- Hf2TiN2 (C2/m): r2SCAN density ρ 11.04 g/cm3, decomposition energy ΔE_d (compound minus competing phases) 28 meV/atom, cohesive energy E_c 7.01 eV atom⁻¹, N(E_F) 0.37 per eV per atom
- LaSbS3 (Pna21): r2SCAN density ρ 4.86 g/cm3, decomposition energy ΔE_d (compound minus competing phases) 30 meV/atom, cohesive energy E_c 4.45 eV atom⁻¹
- KIn2Bi2 (P-6m2): r2SCAN+rVV10 density ρ 6.08 g/cm3, cohesive energy E_c 2.47 eV atom⁻¹, N(E_F) 0.362 per eV per atom
- SrO3 (Aea2): r2SCAN+rVV10 density ρ 4.03 g/cm3, decomposition energy ΔE_d (compound minus competing phases) 70 meV/atom, cohesive energy E_c 4.19 eV atom⁻¹